First-principles data

a-InGaZnO4 at a low density of 4.75 g/cm³, Zn atom (bonded to 3 O; 3.58 Å from the defect) at interstitial H (charge -1; as a hydroxyl; nearest metals Zn at 2.4 Å, In at 2.7 Å, In at 2.8 Å, Zn at 2.9 Å and In at 2.9 Å) by HSE06 on r²SCAN geometries (remark: such values missed their lab check; a learned potential made the glass; metals trap two of the electrons, and in HSE06 such forms are almost never as stable as charge +1; includes a lasting rearrangement of the glass) => ⁶⁷Zn C_Q 54.8 MHz
amorphous oxide with a metal composition of In:Ga:Zn = 1:1:2, Zn atom (bonded to 5 O; 3.92 Å from the defect) at an O vacancy holding one H (charge +1; as H on metal; the missing O was bonded to 2 In and 2 Zn; nearest metals In at 1.9 Å, Zn at 2.5 Å, In at 2.6 Å, Zn at 3.0 Å and Zn at 3.4 Å) by HSE06 on r²SCAN geometries (remark: such values missed their lab check; a learned potential made the glass) => ⁶⁷Zn C_Q -16.2 MHz